First-principles data

According to PBEsol, ruthenium as a solute on the (111) face of Rh in Fm$\bar{3}$m (Ru adatom attached to the close-packed B-type step (triangular microfacet) of unreconstructed vicinal (332), terrace width 12.3 Å, one Ru per 8.0 Å of step) (remark: converged only to about 0.04 eV) has a work-function shift Δφ with respect to the clean surface of -0.01 eV.

According to PBEsol, silicon as a solute on the (111) face of Al in Fm$\bar{3}$m (Si substituting for a mid-terrace surface Al atom on unreconstructed vicinal (332), close-packed B-type steps (triangular microfacet), terrace width 13.1 Å, one Si per 8.5 Å of step) (remark: converged only to about 0.04 eV) has a work-function shift Δφ with respect to the clean surface of 0.01 eV.

According to PBEsol, gold as a solute on the (100) face of Cu in Fm$\bar{3}$m (surface: vicinal (9 $\bar{1}$ 1), unreconstructed, step direction: [011], terrace width: 11.4 Å, line density: 1 Au per 7.6 Å of step, site: step edge, substituting Cu) (remark: converged only to about 0.04 eV) has a work-function shift Δφ with respect to the clean surface of 0.10 eV.

According to PBEsol, atomic oxygen adsorbed on the (111) surface of Ir in Fm$\bar{3}$m (unreconstructed vicinal (332), close-packed B-type steps (triangular microfacet), terrace width 12.5 Å, one O per 8.1 Å of step length, O at a step site bound to 2 step-edge Ir) (remark: converged only to about 0.04 eV) has a work-function shift Δφ with respect to the clean surface of 0.20 eV.

According to PBEsol, atomic fluorine adsorbed on the (110) surface of Ni-Al compound NiAl in Pm$\bar{3}$m (F adsorbed at the step and coordinated to 1 Al in the edge row, on unreconstructed stepped (5 4 $\bar{1}$) with 10.5 Å terraces and steps parallel to [1$\bar{1}$1], one F every 9.9 Å along the step) (remark: converged only to about 0.04 eV) has a work-function shift Δφ with respect to the clean surface of 0.24 eV.

According to PBEsol, the solute Ag on the (111) surface of Co in Fm-3m (unreconstructed, with the B step (close-packed, with a triangular microfacet), on the vicinal (332) surface with terraces 11.3 Å wide, one Ag per 7.3 Å of step, with Ag attached to the step as an adatom) (remark: converged only to about 0.04 eV) has a work-function shift Δφ with respect to the clean surface of -0.19 eV.